First-principles data

We ran r2SCAN+rVV10 on monoclinic Ca2BrCl3 in P21 and found that its D_calc is 2.82 g/cm^3 and its cohesive energy per atom is 4.30 eV atom⁻¹. When KFeS2 in C2/c is calculated with DFT (r2SCAN), the D_calc is 2.64 g/cm^3, the decomposition energy (negative if stable) is -62 meV atom⁻¹ and the cohesive energy per atom is 3.90 eV atom⁻¹. As measured, it has a density of 2.563 g/cm³. We ran DFT (r2SCAN) on K2NaBF6 in Fm-3m and found that its D_calc is 3.18 g/cm^3, its decomposition energy (negative if stable) is 279 meV atom⁻¹ and its cohesive energy per atom is 4.27 eV atom⁻¹. We ran r2SCAN+rVV10 on hexagonal RaNaP in P63/mmc and found that its D_calc is 5.14 g/cm^3, its decomposition energy (negative if stable) is 34 meV atom⁻¹ and its cohesive energy per atom is 2.96 eV atom⁻¹. When monoclinic CaScO4B in P21/m is calculated with DFT (r2SCAN), the D_calc is 3.29 g/cm^3, the decomposition energy (negative if stable) is 9 meV atom⁻¹ and the cohesive energy per atom is 6.73 eV atom⁻¹. When Pb2OClF in Cmme is calculated with DFT (r2SCAN), the D_calc is 7.65 g/cm^3, the decomposition energy (negative if stable) is -35 meV atom⁻¹ and the cohesive energy per atom is 3.90 eV atom⁻¹. We ran DFT (r2SCAN) on hexagonal ZrNd3Sb5 in P63/mcm and found that its D_calc is 7.53 g/cm^3, its decomposition energy (negative if stable) is 56 meV atom⁻¹ and its N(EF) is 0.39 per eV per atom. We ran DFT (r2SCAN) on tetragonal NbThGe in P4/nmm and found that its D_calc is 9.65 g/cm^3, its decomposition energy (negative if stable) is 4 meV atom⁻¹, its cohesive energy per atom is 6.02 eV atom⁻¹ and its N(EF) is 0.60 per eV per atom. We ran DFT (PBEsol) on triclinic CuTmLi3O4 in P-1 and found that its D_calc is 5.73 g/cm^3. We ran DFT (r2SCAN) on rhombohedral Zn4BaLi5 in R-3m and found that its D_calc is 3.55 g/cm^3 and its cohesive energy per atom is 1.67 eV atom⁻¹. We ran DFT (PBEsol) on hexagonal Pt5Th3H in P-62m and found that its D_calc is 16.15 g/cm^3 and its N(EF) is 0.57 per eV per atom. We ran DFT (r2SCAN) on RbSn2(PO4)3 in R-3c and found that its D_calc is 4.02 g/cm^3 and its cohesive energy per atom is 5.14 eV atom⁻¹. When RbSn2(PO4)3 (NASICON type, R-3) is measured, the density is 4.187 g/cm³ (single crystal, 298 K, X-ray density, single-crystal X-ray diffraction). When orthorhombic Ga2Hf in Imma is calculated with DFT (r2SCAN), the D_calc is 10.34 g/cm^3, the decomposition energy (negative if stable) is 6 meV atom⁻¹, the cohesive energy per atom is 4.51 eV atom⁻¹ and the N(EF) is 0.18 per eV per atom. We ran DFT (r2SCAN) on rhombohedral Pt4B in R3c and found that its D_calc is 18.59 g/cm^3, its decomposition energy (negative if stable) is 66 meV atom⁻¹, its cohesive energy per atom is 5.91 eV atom⁻¹ and its N(EF) is 0.64 per eV per atom. When orthorhombic Br3Cl in Pma2 is calculated with r2SCAN+D4, the D_calc is 3.44 g/cm^3 and the decomposition energy (negative if stable) is 18 meV atom⁻¹. When monoclinic K2BrCl5 in P21/c is calculated with r2SCAN+rVV10, the D_calc is 2.45 g/cm^3, the decomposition energy (negative if stable) is 12 meV atom⁻¹ and the cohesive energy per atom is 2.50 eV atom⁻¹.